compound; system; functional; remark; highest phonon wavenumber at q = 0 (without LO–TO splitting) [cm^-1]
wurtzite-kesterite Ag2ZnSiS4; uniaxially strained by -3% along [001], zero transverse strain; DFT (PBEsol); without LO-TO splitting; 524